Calculated properties

WC gives tetragonal BCr2 an electronic density of states near the Fermi level (within about 0.2 eV) of 0.881 states/eV per atom. DFT-r2SCAN predicts that Al4CoMnNi2 (space group P4/mmm) has a mean atomic volume of 11.7 Å³ per atom. DFT-r2SCAN predicts that HfNiTi (space group Pnma) has an E_form of -0.34 eV atom⁻¹. DFT-HSE06 predicts that Ca2Ag2CuNi7 (space group Pm) has a theoretical bandgap energy of 0.00 eV. DFT-r2SCAN gives Ag3InPd3Sb (space group Imm2) ((010) biaxial strain, ε = +2.4%) a mean atomic volume of 18.0 Å³ per atom. DFT-r2SCAN gives In5As4Sb (space group R-3m) an E_form of -0.13 eV atom⁻¹. EAM (force field) gives AgCu3Pd (space group C2/c) a shear modulus (VRH average) of 24.89 GPa, a Young's modulus (Voigt–Reuss–Hill average) of 70.26 GPa, a VRH Poisson's ratio of 0.411, a polycrystalline P-wave velocity of 4.108 km/s, a transverse elastic wave velocity in the polycrystal of 1.595 km/s and a Debye temperature (elastic) of 224.7 K. DFT-HSE06 gives NiPdPt2Zr4 (space group Pm) ((001) biaxial strain, ε = +0.8%) an electronic density of states near the Fermi level (within about 0.2 eV) of 0.495 states/eV per atom, a strain-induced change in total energy of 1.115 meV per atom and an average of the two in-plane principal stresses (tension taken as positive) of 1.243 GPa. DFT-r2SCAN predicts that Y3ScGeBiSe2 (space group Pm) has a crystal density of 6.109 g cm⁻³, a ⟨dNN⟩ of 2.865 Å, an a-axis length of 7.160 Å, a b lattice parameter of 4.165 Å, a c of 7.238 Å and a conventional unit-cell parameter β of 108.9 degrees. SevenNet-l3i5 (machine-learned potential) gives Ni3P2 (space group P-4m2) (uniaxial strain ε = +3% along [100]) a mean atomic volume of 12.3 Å³ per atom. PBEsol+DMFT predicts that Al8CoIrPt4 (space group C2/m) has a largest paramagnetic-state d-shell local moment at long times of 0.077 μB, a maximum instantaneous local moment of a d shell of 1.356 μB and a m*/m_band of 1.085. optB86b-vdW gives PtTi (space group P4/nmm) (remark: doubtful: it includes the strain energy of another functional's geometry) an E_form of -0.78 eV atom⁻¹.